Computed values

Q: What does r2SCAN give for hexagonal Mo₄GaSnC₂ in P-6m2, hexagonal?
A: The mean Bader basin volume (Mo) is 13.9 Å³, the mean Bader basin volume (Ga) is 16.6 Å³, the mean Bader basin volume (Sn) is 20.8 Å³ and the mean Bader basin volume (C) is 9.4 Å³.

Task: estimate the r2SCAN result for tetragonal MgFeGa in P4/nmm, tetragonal.
Answer: mean Bader basin volume (Mg) 6.5 Å³, mean Bader basin volume (Fe) 15.2 Å³ and mean Bader basin volume (Ga) 26.4 Å³